DFT results

Formula; Symmetry; Case; Method; Remark; Enthalpy relative to the I4/mmm structure [meV/atom]
niobium selenide (Nb₂Se₅); P2/m, no. 10; external pressure of 2 GPa; DFT-LDA; doubtful: it includes the strain energy of another functional's geometry; -321.6
niobium sulfide (Nb₂S₅); Pbam, no. 55; external pressure of 7.5 GPa; PW91; doubtful: it includes the strain energy of another functional's geometry; -541.2
O₂Si; P4₁2₁2, no. 92; external pressure of 6 GPa; DFT (PBEsol); -; -180.5